At the PW91 level, AlMo [R3̄m] shows an electronic density of states near the Fermi level (within about 0.2 eV) of 0.666 states/eV per atom and a Fermi-surface average of vF of 5.624 10⁵ m/s.

At the PBEsol level, Al₄Cu₃Pt [P4/mmm] (-1.5% (001) biaxial strain) shows an electronic density of states near the Fermi level (within about 0.2 eV) of 0.250 states/eV per atom and a mean in-plane normal stress in the tension-positive convention of -0.774 GPa.

At the LAK level, SnZnAgMg [F4̄3m] shows an electronic density of states near the Fermi level (within about 0.2 eV) of 0.425 states/eV per atom and a Fermi-surface average of vF of 10.90 10⁵ m/s.

At the PBEsol level, D03 AlCu₃ shows an electronic density of states near the Fermi level (within about 0.2 eV) of 0.269 states/eV per atom, a Fermi-surface average of vF of 11.72 10⁵ m/s, a direction-averaged ωp of 9.140 eV and a bulk resistivity × MFP, directional mean of 7.095 10⁻¹⁶ Ω m².

At the PW91 level, Ta2GaAl [Pmmm] shows an electronic density of states near the Fermi level (within about 0.2 eV) of 0.388 states/eV per atom and a Fermi-surface average of vF of 5.700 10⁵ m/s.

According to revPBE, Cu₇Ni [Cmmm] (under an applied pressure of 16 GPa) has an electronic density of states near the Fermi level (within about 0.2 eV) of 0.362 states/eV per atom.

According to r²SCAN+rVV10, ordered Zr₀.₅Ti₀.₅C [P4/mmm] has an electronic density of states near the Fermi level (within about 0.2 eV) of 0.135 states/eV per atom and a total-energy difference E − E_C2/m of 23.73 meV/atom.

At the PW91 level, 1T-palladium diselenide (under an applied pressure of 3 GPa) shows an electronic density of states near the Fermi level (within about 0.2 eV) of 0.433 states/eV per atom.

At the PBE level, Au4N3Br2Cl [C2] (+1.5% uniaxial strain along [100]) (remark: doubtful) shows an electronic density of states near the Fermi level (within about 0.2 eV) of 0.298 states/eV per atom.

At the PBEsol level, Zr₃CN₂ [Immm] ([001] axis strained uniaxially by -1%) shows an electronic density of states near the Fermi level (within about 0.2 eV) of 0.283 states/eV per atom, a ΔE vs. the undeformed cell of 1.683 meV/atom and a longitudinal stress in uniaxial tension (+) or compression (−) of -4.249 GPa.

According to MS2, NiRuGe₂ [P4/mmm] (+1.5% (001) biaxial strain) has an electronic density of states near the Fermi level (within about 0.2 eV) of 0.543 states/eV per atom.

At the PBEsol level, CoCu [P63/mmc] shows an electronic density of states near the Fermi level (within about 0.2 eV) of 1.032 states/eV per atom, a Fermi-surface average of vF of 3.167 10⁵ m/s, a spin polarization P close to the Fermi level of -66.42 % and a largest local spin magnetic moment μ_spin of 1.608 μB.

At the LDA level, MoTaSe₃Te [P3m1] shows an electronic density of states near the Fermi level (within about 0.2 eV) of 0.585 states/eV per atom.

According to optB88-vdW, La2MoSbSe2 [P-4m2] has an electronic density of states near the Fermi level (within about 0.2 eV) of 0.806 states/eV per atom.

At the r2SCAN level, NiRu [R3̄m] (+2% (0001) biaxial strain) shows an electronic density of states near the Fermi level (within about 0.2 eV) of 1.235 states/eV per atom, a Fermi-surface average of vF of 4.013 10⁵ m/s, a ΔE vs. the undeformed cell of 16.70 meV/atom and a mean in-plane normal stress in the tension-positive convention of 10.73 GPa.

At the PBE level, SnSi₂ [P6/mmm] shows an electronic density of states near the Fermi level (within about 0.2 eV) of 0.553 states/eV per atom, a Fermi-surface average of vF of 11.07 10⁵ m/s and a total-energy difference E − E_Imm2 of 315.4 meV/atom.

According to PBEsol, PbGe5C2 [P3m1] (at 16 GPa) (remark: doubtful: the k-mesh, or the interpolation on it, may be too coarse) has an electronic density of states near the Fermi level (within about 0.2 eV) of 0.255 states/eV per atom.

According to PBE, WCS [C2/m] (under an applied pressure of 7.5 GPa) has an electronic density of states near the Fermi level (within about 0.2 eV) of 0.393 states/eV per atom.

At the LDA+SOC level, B2 MnNi [Pm3̄m] (in the NiTi lattice) shows an electronic density of states near the Fermi level (within about 0.2 eV) of 0.780 states/eV per atom, a Fermi-surface average of vF of 2.963 10⁵ m/s and a largest local spin magnetic moment μ_spin of 3.460 μB.

At the PBEsol level, B2 RuHf shows an electronic density of states near the Fermi level (within about 0.2 eV) of 0.215 states/eV per atom, a Fermi-surface average of vF of 6.700 10⁵ m/s, a direction-averaged ωp of 4.493 eV and a bulk resistivity × MFP, directional mean of 20.04 10⁻¹⁶ Ω m².

According to PBE+rVV10L, ordered PdGe₀.₅Si₀.₅ [P2₁] (in the Ni₂GeSi lattice) has an electronic density of states near the Fermi level (within about 0.2 eV) of 0.258 states/eV per atom.

According to LDA, tetrataenite (NiFe) ([110] axis strained uniaxially by -2%) has an electronic density of states near the Fermi level (within about 0.2 eV) of 0.804 states/eV per atom, a Fermi-surface average of vF of 3.625 10⁵ m/s, a spin polarization P close to the Fermi level of -4.37 %, a largest local spin magnetic moment μ_spin of 2.290 μB, a ΔE vs. the undeformed cell of 2.084 meV/atom and a longitudinal stress in uniaxial tension (+) or compression (−) of -3.067 GPa. Measurements on unstrained Fe0.5Ni0.5 (alloy, Fm-3m) find an ordered moment of 2.6 μB (for Fe, neutron diffraction and magnetometry).

At the PBE+D3 level, AlBSb₂ [R3m] shows an electronic density of states near the Fermi level (within about 0.2 eV) of 0.038 states/eV per atom.

At the LAK level, Al₃Ti₂ [R3̄m] (in the Co₂Al₃ lattice) shows an electronic density of states near the Fermi level (within about 0.2 eV) of 0.852 states/eV per atom.

At the r2SCAN level, Pd (palladium) [Fm3̄m] shows an electronic density of states near the Fermi level (within about 0.2 eV) of 2.134 states/eV per atom and a Fermi-surface average of vF of 2.801 10⁵ m/s.

According to PBEsol, Al₆NbTi [C2/m] (-3.6% (100) biaxial strain) has an electronic density of states near the Fermi level (within about 0.2 eV) of 0.280 states/eV per atom, a ΔE vs. the undeformed cell of 43.45 meV/atom and a mean in-plane normal stress in the tension-positive convention of -13.17 GPa.

At the PBE level, AlAuK₂I₆ [P4/mmm] shows an electronic density of states near the Fermi level (within about 0.2 eV) of 0.097 states/eV per atom.

According to PW91, HfTi₂CN₂ [P3̄m1] (in the Ti₂VCN₂ lattice) has an electronic density of states near the Fermi level (within about 0.2 eV) of 0.307 states/eV per atom.

At the PBE level, ordered Ba₀.₂₅Sr₀.₇₅Pb [Cm] (+1% (001) biaxial strain) shows an electronic density of states near the Fermi level (within about 0.2 eV) of 0.459 states/eV per atom, a ΔE vs. the undeformed cell of 1.343 meV/atom and a mean in-plane normal stress in the tension-positive convention of 0.585 GPa.

At the r2SCAN level, Ni₃Pd [Cmmm] (-3.6% (100) biaxial strain) shows an electronic density of states near the Fermi level (within about 0.2 eV) of 0.971 states/eV per atom, a spin polarization P close to the Fermi level of -71.53 % and a largest local spin magnetic moment μ_spin of 0.884 μB.

According to PBE, Hf₅C₂N₃ [R3̄m] (+2.4% (0001) biaxial strain) has an electronic density of states near the Fermi level (within about 0.2 eV) of 0.233 states/eV per atom and a mean in-plane normal stress in the tension-positive convention of 12.02 GPa.

According to LDA, PtIrW₂ [Pmm2] ((100) in-plane biaxial strain of -2.25%, no out-of-plane cell relaxation) has an electronic density of states near the Fermi level (within about 0.2 eV) of 0.475 states/eV per atom and a Fermi-surface average of vF of 5.371 10⁵ m/s.